Simulation summary

Compound, Symmetry, Theory, Theoretical band gap [eV]
CrSn2O5, P-1, DFT-HSE06, 0.13